According to r²SCAN with spin–orbit coupling, K2Be2O3 [P21/c] has a valence-band spin splitting Δ_v of 0.00 meV, a linear-in-k valence-band spin-splitting parameter of 0.00 eV Å, a conduction-band spin splitting of 0.00 meV and a k-linear conduction-band spin-splitting coefficient of 0.00 eV Å.
According to r2SCAN, LiSrCuF6 [P312] has a V/N of 13.1 Å3/atom.
At the r2SCAN level, YZnPO [P4/nmm] shows a Bader partial charge averaged over Y sites of 2.16 e, a Bader partial charge averaged over Zn sites of 0.59 e, a Bader partial charge averaged over P sites of -1.33 e and a Bader partial charge averaged over O sites of -1.42 e.
According to r²SCAN+rVV10, BaAcO2Br [I4mm] has a Ba 5p orbital occupancy per atom of 5.8, a barium 5p band centre (filled states only, valence band top at zero) of -10.36 eV, an Ac 6d orbital occupancy per atom of 1.3, an actinium 6d band centre (filled states only, valence band top at zero) of -1.63 eV, an Ac 5f orbital occupancy per atom of 0.5 and an actinium 5f band centre (filled states only, valence band top at zero) of -1.11 eV.
At the r2SCAN level, Li2TlAgCl6 [R3] shows a Li–Cl nearest-neighbor distance of 2.52 Å, a Tl–Cl nearest-neighbor distance of 2.59 Å and an Ag–Cl nearest-neighbor distance of 2.63 Å.
According to r²SCAN+U, V3O4F2 [C2/m] has a N_v at 300 K of 1.6e+20 cm⁻³, an energy offset ΔE to the next same-spin valence band of 0.01 eV and an absolute energy difference between the majority- and minority-spin VBMs of 0.41 eV.
According to r2SCAN, KPb [I41/acd] has a V_zz at the Pb nucleus of 19.0 ×10²¹ V/m² and an EFG asymmetry (Pb) of 0.72.
At the GW (G0W0@r²SCAN) level, AgZnGaS3 [Cm] shows a calculated band-gap energy of 2.11 eV.
At the r2SCAN level, Mg5Rh [C2/m] shows a spectral width of the indefinite-permittivity range of 0.00 eV and a mean ε2 over 800–2500 nm (interband only, no Drude term) of 42.
At the r2SCAN level, Tl2Pb2NpO6 [C2/m] shows a magnetic moment at the Np site of 1.00 Bohr magnetons.
According to r²SCAN+rVV10, KPBr4 [P21/c] has a K 3p orbital occupancy per atom of 6.0, a potassium 3p band centre (filled states only, valence band top at zero) of -12.69 eV, a P 3p orbital occupancy per atom of 2.6, a Br 4p orbital occupancy per atom of 5.3 and a bromine 4p band centre (filled states only, valence band top at zero) of -2.10 eV.
According to r2SCAN, FeTi3Te6 [R-3] has a Bader partial charge averaged over Fe sites of 0.70 e, a Bader partial charge averaged over Ti sites of 1.45 e and a Bader partial charge averaged over Te sites of -0.84 e.